Simulation summary

[PBE+D4] monoclinic Ga2InAl5P2As6 (space group Pm, no. 6) (remark: doubtful: the result may have an error that comes from the set-up or the analysis): electron band mass = 0.16 m₀
[PBE+D3(BJ)] rhombohedral Sn2ZnMgO6 (space group R3, no. 146): electron band mass = 0.23 m₀